compound  symmetry  method  remark  InGaTe2–InGaS2 mixing energy (I4/mcm endmembers as reference) [meV atom⁻¹]
In2Ga2TeS3  Fmm2  r2SCAN meta-GGA  doubtful: the cell and its end members may not have kept one structure  24.20